{"formula": "Fe_Mo defect in a free-standing 2H-MoTe2 monolayer", "xc": "dielectric-dependent range-separated hybrid r2SCAN", "remark": "the defect holds the carrier little better than the perfect sheet does; such values missed their lab check", "(1-/2-) CTL above the VBM [eV]": 2.06, "(1-/2-) CTL below the CBM [eV]": -0.15, "(-1/-2) charge transition level relative to the vacuum level [eV]": -3.34}
{"formula": "Al3Ta(110)-Al surface carrying an atomic H adlayer", "case": "surface cell area 1.4 nm²", "xc": "RPBE//rev-vdW-DF2", "remark": "not checked against measurements; the surface itself rearranges", "E_f per adsorbate at 15.1 nm⁻² (average, referenced to H2(g)) [eV]": -0.01, "E_f per adsorbate at 17.2 nm⁻² (average, referenced to H2(g)) [eV]": 0.02, "E_f per adsorbate at 23.7 nm⁻² (average, referenced to H2(g)) [eV]": 0.12}
{"formula": "amorphous ternary oxide containing indium and zinc in a mole ratio of 1 to 3", "case": "Zn atom (bonded to 5 O; 2.73 Å from the defect) at an O vacancy holding two H (charge +2; as one H on metal and a hydroxyl; the missing O was bonded to 1 In and 3 Zn; nearest metals Zn at 1.9 Å, Zn at 1.9 Å, In at 2.4 Å, Zn at 2.5 Å and Zn at 3.0 Å)", "xc": "r²SCAN", "remark": "such values missed their lab check; a learned potential made the glass", "C_Q(⁶⁷Zn) [MHz]": -28.2, "quadrupolar asymmetry": 0.72}
{"formula": "A-lanthanum oxide", "case": "W_La", "xc": "HSE06", "remark": "spin-orbit coupling matters here, and is left out; less sure for a partly filled d or f shell; r2SCAN misplaces the host's 4f levels; a charge may not be stable; the host's gap may be too narrow", "(1-/2-) CTL above the VBM [eV]": 4.61, "(1-/2-) CTL below the CBM [eV]": 0.66, "(2-/3-) CTL above the VBM [eV]": 4.63, "(2-/3-) CTL below the CBM [eV]": 0.65}
{"formula": "Ir (iridium)", "sg": "Fm-3m, cubic", "case": "randomly distributed substitutional P on Ir sites, defect-to-lattice-site ratio 5.8:100, frozen ions, orientationally averaged", "xc": "r2SCAN + Kubo-Greenwood on PBEsol geometries", "remark": "not checked against measurements; spin-orbit coupling, which is left out, would probably raise it", "residual resistivity ρ_0 [μΩ-cm]": 30.4, "ρ_res/c (c = defect concentration) [μΩ cm per % of sites]": 5.3}
{"formula": "the reaction CH3C(CH)C(CH2)CH2* + O* → CH3C(C)C(CH2)CH2* + OH* on Ru(10-15)", "xc": "rev-vdW-DF2", "remark": "this method missed its lab check", "activation barrier with respect to the separately adsorbed reactants [eV]": 1.02}
{"formula": "wurtzite AlN with Mg on 4.17% of the cation sites and O on 4.17% of the anion sites", "case": "σ = 0, monodomain, single SQS configuration, Al46Mg2N46O2", "xc": "GGA-PBEsol", "remark": "not checked against measurements", "e33 [C m⁻²]": 1.63, "e31 [C m⁻²]": -0.65, "e15 [C m⁻²]": -0.35, "clamped-film piezoelectric coefficient e31,f [C m⁻²]": -1.17}
{"formula": "H/Ge(100)-(2×1) with H-Ge-Ge-H dimers", "case": "etch step (*Ge)GeF3 + HF(g) + H2O(g) → *GeH + GeF4(g) + H2O(g) (HF breaking the last Ge-Ge back bond, with H2O as the proton's relay; once the site has reacted with 2 HF), 1.28 nm² surface cell", "xc": "HSE06-D3(BJ)//r2SCAN+rVV10", "remark": "r2SCAN+rVV10 missed its lab check on barriers; may include the relief of strain in an etched pit", "reverse activation barrier with respect to the adsorbed final state [eV]": 1.16}
{"formula": "silicon-I", "case": "Au_Si-C_Si, charge 0, spin 1/2, about Cs symmetry, nucleus: Si with 3 Si at 2.35 Å and 1 Au at 2.52 Å, with the most spin", "xc": "HSE06", "remark": "the isotropic part lacks core polarization", "smallest-magnitude principal value of the ²⁹Si hyperfine tensor [MHz]": -147, "middle principal silicon-29 HFC value by magnitude [MHz]": -148, "²⁹Si HF tensor principal value A_ii (largest in magnitude) [MHz]": -248}
{"formula": "one Ar atom on free-standing graphene with a six-atom hole (one ring) whose 6 rim atoms are replaced by N", "xc": "transition-state theory on r2SCAN+rVV10", "remark": "not checked against measurements; rough, by a factor of ten or more; no tunnelling", "decadic logarithm of the sheet penetration rate (s⁻¹ per opening, from free gas at 1 bar, 25 °C)": -5.3, "log10 of the pre-exponential factor in s⁻¹ for permeation per pore from the gas at 1 bar and 25 °C": 5.8, "decadic logarithm of the sheet penetration rate (s⁻¹ per opening, from free gas at 1 bar, 400 °C)": 1.1, "log10 of the pre-exponential factor in s⁻¹ for permeation per pore from the gas at 1 bar and 400 °C": 6.0}
{"formula": "Al3Ti (titanium trialuminide)", "sg": "I4/mmm, tetragonal", "case": "Mg_Al, Al(4d) site in the D0_22 phase", "xc": "GGA-PBEsol", "remark": "not checked against measurements", "formation energy above that of the most favorable Mg site, at the Al-rich extreme where the formation energy of a native defect falls to zero [eV]": 1.32, "formation energy above that of the most favorable Mg site, at the Ti-rich extreme where the formation energy of a native defect falls to zero [eV]": 0.14, "E_f − E_f,min for Mg sites at mid-range chemical potentials [eV]": 0.14}
{"formula": "lutetium nickel carbide Lu4Ni13C4", "sg": "Cmmm, orthorhombic", "case": "at the r2SCAN equilibrium geometry, lattice constants ordered c < a < b", "xc": "r2SCAN with spin–orbit coupling", "specific Sharvin conductance, (001) plane [×10¹⁵ S/m²]": 0.256, "specific Sharvin conductance, (100) plane [×10¹⁵ S/m²]": 0.278, "specific Sharvin conductance, (010) plane [×10¹⁵ S/m²]": 0.280, "specific Sharvin conductance, (110) plane [×10¹⁵ S/m²]": 0.300, "specific Sharvin conductance, (101) plane [×10¹⁵ S/m²]": 0.263, "specific Sharvin conductance, (011) plane [×10¹⁵ S/m²]": 0.269}
{"formula": "NiSi2", "case": "A step (close-packed, with a square microfacet) on the (111) surface, fluorite structure, unreconstructed, terrace ending in a whole Si-Ni-Si layer, one layer high, from the vicinal (112) surface with terraces 8.8 Å wide, lowest-energy edge termination in PBEsol at midway chemical potentials, whose least coordinated atom is Si with 5 neighbours, stoichiometric, for the Si atom with 9 neighbours within 2.80 Å", "xc": "GGA-PBEsol", "outward displacement from the bulk position normal to the vicinal surface [angstrom]": 0.07, "average relative bond-length change Δd/d_bulk [%]": -0.3}
{"formula": "vacuum-separated HfO2 (010) slab containing 6 cation planes and constructed from the non-centrosymmetric orthorhombic structure (space group Pca2_1)", "case": "polar direction c, surface excess of 1 O per 26 Å² on each side, as peroxo species", "xc": "r2SCAN+rVV10", "remark": "not checked against measurements", "cation Bader charge averaged over cation layer 1 on both sides (layer 1 = outermost) [e]": 2.62, "cation Bader charge averaged over cation layer 2 on both sides (layer 1 = outermost) [e]": 2.65, "cation Bader charge averaged over cation layer 3 on both sides (layer 1 = outermost) [e]": 2.66}
{"formula": "MoSi2 (molybdenum disilicide)", "case": "step edge parallel to [1-10] between (110) terraces, C11b structure, unreconstructed, one layer high, from the vicinal (1 1 -1) surface with terraces 7.8 Å wide, third lowest-energy edge termination in PBEsol at midway chemical potentials, whose least coordinated atom is Mo with 5 neighbours, with 1 fewer Si atom per period than the crystal and its terraces would have, mean over the Si atoms with 8 neighbours within 3.13 Å", "xc": "GGA-PBEsol", "outward displacement from the bulk position normal to the vicinal surface [angstrom]": -0.04, "average relative bond-length change Δd/d_bulk [%]": -0.4}
{"formula": "surface reaction CH2CHO* + O* ⟶ CHCHO* + OH* on the W(110) slab", "xc": "rev-vdW-DF2", "remark": "this method missed its lab check", "activation barrier with respect to the separately adsorbed reactants [eV]": 1.34}